Calculations on BNH5I (Cmc21) with r2SCAN+rVV10 yield an onset energy of strong light absorption (abs. coeff. 10/μm) of 5.350 eV, a R(589 nm) of 8.919 %, a 589 nm refractive index of 1.852, an Im(ñ) at 589 nm of 0.000, a 193 nm refractive index of 2.633 and an Im(ñ) at 193 nm of 0.439.

Calculations on LuAlO3 (R3m) with rSCAN yield an onset energy of strong light absorption (abs. coeff. 10/μm) of 5.896 eV, a R(589 nm) of 12.00 %, a 589 nm refractive index of 2.060, an Im(ñ) at 589 nm of 0.000, a 193 nm refractive index of 2.979 and an Im(ñ) at 193 nm of 0.695. When LuAlO3 (Pnma) is measured, the refractive index is 1.94 (single crystal, at 365 nm, Ce-activated).